According to harmonic transition-state theory on rev-vdW-DF2, the decomposition of Ni(CH2CHCH2)* to Ni(CH2CHCH)* + H* over Al/Ni-terminated NiAl(110) in the presence of coadsorbed Al(CH3) (6.4 nm⁻²) (periodic surface cell of 0.94 square nanometres) (remark: this method missed its lab check on clean surfaces' barriers; the layer rearranges into a higher form than its reference, and a lower one may exist) has a log10 of the forward rate constant in s⁻¹ (200 °C) of 2.4, a log10 of the forward rate constant in s⁻¹ (300 °C) of 4.2 and a log10 of the forward rate constant in s⁻¹ (400 °C) of 5.5.
At the r2SCAN+rVV10 level, an isolated slab with 8 metal-atom layers built from bulk ferroelectric Pca21 HfO2 in the (011) orientation (polar axis ∥ c, 1×2 cell (74 Å²), OH⁻ adsorption on the (+) face and H⁺ adsorption on the (−) face, 3 each per cell) (remark: not checked against measurements; it may have no barrier to the lower form; only metastable) shows a spacing between cation layers 7 and 8 (counted from the polarization's positive face) of 1.666 Å.
According to r2SCAN+rVV10//rev-vdW-DF2, the reaction Ru(tmm)(CO)3* → Ru(CH2C(CH)CH2)(CO)3* + H* on Al-terminated RuAl(100) precovered with 1.9 tmm per nm² (1.61 nm² cell, tmm: trimethylenemethane) (remark: the same calculation in rev-vdW-DF2 missed its lab check on clean surfaces' barriers; any barrier to entering the layer is left out) has an energy of the transition state relative to the gas-phase reactant of -0.30 eV.
According to rev-vdW-DF2, CH3C(O)O on Rh(111) has a shortest bond from adsorbate O to surface Rh of 2.08 Å, a longest C-H bond length within the adsorbate of 1.10 Å, a C-C bond length within the adsorbate of 1.51 Å and a C-O bond length within the adsorbate of 1.27 Å.
At the optB88-vdW//rev-vdW-DF2 level, the reaction Ni(iPr-amd)2* + H* → Ni(iPr-amd)* + HiPr-amd* on Ni/Si-terminated NiSi(111) (HiPr-amd: N,N'-diisopropylacetamidine, iPr-amd: N,N'-diisopropylacetamidinate) (remark: the same calculation in rev-vdW-DF2 missed its lab check; the path may rise further; the barrier may be far too high, as the path may not begin at the reactant's lowest pose; only an estimate, as no saddle converged) shows an activation barrier from the separately adsorbed reactants of 1.99 eV.
According to HSE06 on r2SCAN geometries (VASP), Al substituting for Si at the (111) coherent twin boundary in silicon (Si) (Fd-3m, cubic) (defect charge of -1) (remark: not checked against measurements) has a segregation energy (on the site nearest the fault plane, negative if bound) of -0.028 eV.
According to r²SCAN, an O atom (bonded to 3 Ga; 3.99 Å from the defect) at interstitial H (charge -1; as H on metal; nearest metals Ga at 1.6 Å, Ga at 2.1 Å, Ga at 2.9 Å, Zn at 3.1 Å and Zn at 3.2 Å) in amorphous Ga-Zn oxide (Ga:Zn = 2:1) (remark: such values missed their lab check; a learned potential made the glass; usually not the lowest form at this charge; includes a lasting rearrangement of the glass) has a quadrupole coupling C_Q of ¹⁷O of 5.05 MHz and a field-gradient asymmetry η of 0.36.
At the HSE06 on r2SCAN+rVV10 geometries level, the polar Pca2₁ phase of ZrO2 with 6.25 cat.% Y and compensating vacancies on 1.56% of O sites (film constrained in plane to the (111) net of the polar phase, biaxially strained by 0%, own lowest-energy orientation, alloy modeled by one Zr30Y2O63 SQS) (remark: not checked against measurements) shows a calculated band gap (counting any defect levels) of 4.84 eV.
According to HSE06 on r2SCAN+rVV10 geometries, polar orthorhombic (Pca21) HfO2 with Ce on 6.25% of the cation sites ((111) thin film, in-plane biaxial strain 0%, one Hf30Ce2O64 quasirandom supercell, homogeneous ferroelectric switching along the Pbcm path in which O²⁻ penetrates the cation planes) has a calculated band gap (at the transition state) of 3.94 eV.
According to transition-state theory on r2SCAN+rVV10, bis(cyclopentadienyl)ruthenium adsorbed on amorphous WO3 with 4.1 OH/nm² (model of the native oxide on W) (surface cell area 1.46 nm², p = 10 Pa) (remark: not checked against measurements; one patch of a glass that a learned potential made) has a log10 of the equilibrium fractional coverage by the intact molecule, ignoring reactions (250 °C) of -4.3.
At the DD-PBE0 level, interstitial H in amorphous In-Ga oxide (In:Ga = 1:5) (mean over samples, Fermi level at the conduction band minimum, against ½H2) (remark: a learned potential made the glass; the activation energy is too high, to judge by measurements) shows a lowest formation energy plus long-range migration barrier (charge +1) of 1.35 eV.
According to r²SCAN, a gold interstitial (Au_i) in alpha-quartz silica (P3221, trigonal) (ground-state configuration along the migration path) (remark: a rival form or path lies close; not checked against measurements) has a lowest principal value of the elastic dipole (positive if it expands the crystal) (charge -1, Fermi level at the valence band top) of 8.5 eV, a middle principal value of the elastic dipole (positive if it expands the crystal) (charge -1, Fermi level at the valence band top) of 12.1 eV and a highest principal value of the elastic dipole (positive if it expands the crystal) (charge -1, Fermi level at the valence band top) of 12.2 eV.
According to HSE06 on r2SCAN geometries, an In atom (neighbours O at 2.08, 2.09, 2.24 and 2.37 Å; nearest metal Ga at 3.11 Å; 1.89 Å from the defect) with the most spin in its sphere at an O vacancy (charge +1; the missing O was bonded to 3 In and 1 Ga; nearest metals In at 1.9 Å, Ga at 2.0 Å, In at 2.7 Å, In at 2.7 Å and In at 3.6 Å) in amorphous mixed oxide of indium, gallium and zinc in the atomic proportions 3:1:1 (remark: not checked against measurements; a learned potential made the glass; this method's Ga and In couplings were 30 to 70% too small in two measured radicals; the isotropic part lacks core polarization; this form is never the stable one in HSE06) has an isotropic ¹¹⁵In hyperfine coupling of 2550 MHz, a principal ¹¹⁵In hyperfine value (smallest in size) of 2470 MHz, a principal ¹¹⁵In hyperfine value (middle in size) of 2476 MHz and a principal ¹¹⁵In hyperfine value (largest in size) of 2703 MHz.
According to RPBE + transition-state theory with r2SCAN vibrations, the Ni adatom on Ni/Si-terminated fluorite NiSi2(331) (ideal cut, lowest-energy termination) (remark: the same calculation in r2SCAN missed its lab check on pure metals' adatoms; which defect holds an off-stoichiometry is unsure; a lower path may exist; this ideal face wouldn't be stable in equilibrium) has a log10 of the surface mass-transport diffusivity δD in cm³/s at 100 °C (across [-110], stoichiometric crystal) of -47.2, a log10 of the surface mass-transport diffusivity δD in cm³/s at 300 °C (across [-110], stoichiometric crystal) of -33.2 and a log10 of the surface mass-transport diffusivity δD in cm³/s at 400 °C (across [-110], stoichiometric crystal) of -29.4.
According to ωB97M-V//ωB97X-D3(BJ), gaseous AlFI2 (name: fluorodiiodoaluminium) has a vertical ionization energy of 10.01 eV and an adiabatic ionization energy of 9.76 eV.
At the ωB97M-V/SMD//B3LYP-D4 with 12 explicit outer waters level, the reaction [Fe(H2O)6]³⁺ + CH2N5⁻ ⇌ [Fe(CH3N5)(OH)(H2O)4]²⁺ + H2O in aqueous solution (ligand, in any protonation state: 5-aminotetrazolate) (remark: this method missed its lab check; the method's mean absolute error on like measurements is 1.8 log units) shows a log10 of the binding constant at 25 °C of 6.4 and a standard Gibbs energy of reaction at 25 °C of -36.3 kJ/mol.
According to r2SCAN-D4//ωB97X-D3(BJ), the gas-phase ion-pair dissociation e⁻ + C2F6 → C2F5⁺ + F⁻ + e⁻ (parent molecule: hexafluoroethane) (remark: not checked against measurements) has a thermochemical threshold energy at 0 K of 11.22 eV.
According to r²SCAN, an O atom (neighbours Ga at 1.83 Å (which has 4 O), Ga at 1.90 Å (3 O), Zn at 1.93 Å (4 O); 3.5 Å from the defect) at an O vacancy holding one H (charge -1; as H on metal; the missing O was bonded to 2 Ga and 1 Zn; nearest metals Zn at 1.6 Å, Ga at 1.8 Å, Ga at 1.9 Å, Zn at 3.2 Å and In at 3.3 Å) in amorphous InGaZnO4 (remark: such values missed their lab check; a learned potential made the glass; it may ionize in a larger cell; metals trap two of the electrons, and in HSE06 such forms are almost never as stable as charge +1) has a quadrupole coupling C_Q of ¹⁷O of 4.08 MHz and a field-gradient asymmetry η of 0.25.
According to transition-state theory on optB88-vdW//r2SCAN+rVV10, the reaction Mo(NtBu)2(NMe2)2 → Mo(NtBu)(NMe2)2* + NtBu* (Mo(NtBu)2(NMe2)2 = bis(tert-butylimido)bis(dimethylamido)molybdenum) at a full inhibitor layer of ethanol (bound by EtOH → C2H5O* + ½ H2; 6.7 per nm²), less one molecule per cell, on bare W(110) surface (surface cell area 1.48 nm², p = 10 Pa) (remark: not checked against measurements; from a constrained structure, not a true saddle; its electronic state is in doubt; the final products' energy is unknown; the reference layer relaxed to a lower form; with estimated vibrations) has a log10 of the net rate per site in s⁻¹, ignoring competing reactions (150 °C) of -65.9, a log10 of the net rate per site in s⁻¹, ignoring competing reactions (250 °C) of -54.6 and a log10 of the net rate per site in s⁻¹, ignoring competing reactions (350 °C) of -46.9.
At the r²SCAN level, a carbon interstitial (C_i) in ruthenium (Ru) (P63/mmc, hexagonal) (96 atoms in the defect-free supercell) (remark: not checked against measurements) shows a site preference energy (by which it's more stable than C off-centre on a vacant Ru site, with any replaced atom going to the bulk) of 1.87 eV.
At the PBEsol level, the band of the Ge-H stretch of GeH bonded to Ge and two Si (one mode per cell) at the reacting site after the step Si-H* + Hf(NMe2)4 → Si-Hf(NMe2)3* + HNMe2 on Si0.5Ge0.5(100)-(2×1) with the single dangling bond of every dimer atom passivated by H (slab model with a cell area of 1.2 nm²) (remark: one random arrangement of the alloy; the product may have lower forms) shows a harmonic wavenumber of 1978 cm-1.
According to binary-encounter-Bethe (BEB) theory on Hartree-Fock orbitals with an ωB97M-V threshold, gaseous Ga(C5Me5)Me2 (name: dimethyl(pentamethylcyclopentadienyl)gallium) (remark: not checked against measurements) has a peak total electron-impact ionization cross section of 33.3 Å² and an electron energy at the peak of the ionization cross section of 73 eV.
According to LAK on r2SCAN geometries, an In atom (bonded to 4 O; to 5 O without the defect; 3.82 Å from the defect) at an O vacancy holding one H (charge -1; as H on metal; the missing O was bonded to 1 In, 1 Ga and 2 Zn; nearest metals Ga at 1.7 Å, Zn at 2.1 Å, In at 2.5 Å, Zn at 2.9 Å and Zn at 3.5 Å) in amorphous mixed oxide of indium, gallium and zinc in the atomic proportions 4:2:3 (remark: such values missed their lab check, which had only other elements; a learned potential made the glass; it may ionize in a larger cell; metals trap two of the electrons, and in HSE06 such forms are almost never as stable as charge +1) has a quadrupole coupling C_Q of ¹¹⁵In of 256 MHz.
According to r²SCAN, a boron dopant on a silicon site (B_Si) in β-silicon nitride (charge 0, Cs symmetry, atom: the defect's B, with 4 N as neighbours) has an on-site force constant (stiffest axis, with all other atoms held) of 23.3 eV/Å², an on-site force constant (middle axis, with all other atoms held) of 22.6 eV/Å² and an on-site force constant (softest axis, with all other atoms held) of 10.2 eV/Å².